Computed values

gaseous Ni(EtCp), name: (ethylcyclopentadienyl)nickel by G0W0@ωB97X-D3(BJ)//ωB97X-D3(BJ) (remark: not checked against measurements) => binding energy of occupied level 31 (counted from the highest, with levels of like energy grouped) 21.9 eV, binding energy of occupied level 32 (counted from the highest, with levels of like energy grouped) 24.4 eV, binding energy of occupied level 33 (counted from the highest, with levels of like energy grouped) 26.4 eV